| Compound | Method | Surface free energy [J/m^2] | Distance in chemical potential to a phase boundary [eV] | E_seg [eV] |
|---|---|---|---|---|
| Sn in Si(001) under Cl at Δμ = −0.05 eV | r2SCAN meta-GGA | 0.427 | 0.95 | -0.110 |